| Crystal | Symmetry | Method | ε″ (interband, 0.5 eV) | ε″ (interband, 0.75 eV) | ε″ (interband, 1 eV) | ε″ (interband, 1.25 eV) | ε″ (interband, 1.5 eV) | ε″ (interband, 2 eV) |
|---|---|---|---|---|---|---|---|---|
| Ir7Zn | Fm-3m | r²SCAN | 162 | 89 | 61 | 47 | 39 | 29 |